We ran PBEsol+D3 on AlGaCl₆ (#5) and found that its electron effective mass is 1.99 m_e.
When ZnCdIn₄Se₈ (#5) is calculated with PW91, the electron effective mass is 0.11 m_e.
When PbCd₅S₅Te (#8) is calculated with DFT (PBEsol), the electron effective mass is 0.38 m_e.
When KTl₂Bi₃S₆ (#12) is calculated with r2SCAN meta-GGA, the electron effective mass is 0.23 m_e.